First-principles data

HSE06 with 50% exact exchange predicts that DyLiO2 in Pnma, #62 (share: 50) (remark: 4f levels left out) has a band gap calculated using HSE06 with 50% Hartree–Fock exchange of 8.12 eV.